- P-4m2 phase of InAlP₂ in which tin substitutes for 12.5% of the aluminum atoms (1.4×10²¹ dopants per cm³), ordered alloy, periodically repeated neutral dopants, lattice constants fixed at the undoped r2SCAN values, no SOC: r²SCAN (remark: not checked against measurements; its carriers are neither clearly free nor bound) Sn contribution to the conduction band minimum 5.4 %, CBM exchange splitting ΔEex (minority − majority) 0.027 eV